1. Ag2Zn2Sn [P4/mbm], Au substituting for Zn, 1 in 12: BEEF-vdW (remark: doubtful: it includes the strain energy of another functional's geometry) substitution energy E_sub -0.4 eV
2. chalcopyrite cadmium germanium diphosphide, Co-for-Ge substitution (Co_Ge), substituted fraction x = 1/8: DFT (LDA) (remark: doubtful: it includes the strain energy of another functional's geometry) substitution energy E_sub 1.0 eV